Computed values

Q: What does ωB97M-V//ωB97X-D3(BJ) give for the gas-phase protolysis AlF2I + HI → AlFI2 + HF?
A: The enthalpy change of the reaction at 298 K is 38.1 kJ/mol, the reaction Gibbs free energy (T = 100 °C, p = 1 bar) is 39.7 kJ/mol, the reaction Gibbs free energy (T = 200 °C, p = 1 bar) is 40.4 kJ/mol, the reaction Gibbs free energy (T = 300 °C, p = 1 bar) is 41.0 kJ/mol and the reaction Gibbs free energy (T = 400 °C, p = 1 bar) is 41.7 kJ/mol.

Task: estimate the r2SCAN+rVV10 result for the band of the antisymmetric Si-O stretch of O bonded to C and Si (mixed with the O-C stretch of CH2 bonded to C and O; skeletal bend at Si bonded to four O; one mode per cell) at the reacting site after the step O-H* + Si(OEt)4 → O-Si(OEt)3* + EtOH on amorphous InGaZnO4 with 6.9 OH per nm² (1.2 nm² cell) (remark: such values missed their lab check in r2SCAN+rVV10; one small patch, and a learned potential made the glass; the product may have lower forms).
Answer: ν̃_harm 784 cm-1

Task: estimate the result of a mean-field microkinetic model on rev-vdW-DF2 (worse than guessing on published processes) for the thermal ALD cycle W(C₆H₆)₂ / purge / N₂H₄ / purge for W on W(110) (doses: 10 Pa for 2 s then 100 Pa for 10 s, with 5 s purges) (remark: this model missed its lab check; the model has no sink for the precursor's carbon, so any that stays limits growth; saturation is unsure, as dense layers rebuild the surface; no growth of W, with solid C favoured; that may be false, as this functional puts deposition too far uphill).
Answer: net W growth per cycle at 200 °C 0.00 atoms/nm²

Q: What does r2SCAN+rVV10//rev-vdW-DF2 give for HCOOH* → COOH* + H* on Ru(10-15) with 2.2 trimethylenemethane units per nm² preadsorbed (1.35 nm² cell, tmm: trimethylenemethane) (remark: not checked against measurements; the layer rearranges into a lower form than its reference; an adsorbed state may be short-lived; the layer has a lower arrangement that the search missed; the search may have missed a lower arrangement of the layer)?
A: The ΔE_r (each adsorbed species calculated separately) is -0.50 eV.